First-principles data

According to HSE06, CuGa$_3$As$_2$Se$_2$ [P$\bar{4}$m2] has a theoretical E$_g$ of 1.0 eV.

At the r2SCAN level, YMnAl [Imma] shows a bulk elastic modulus of 70 GPa.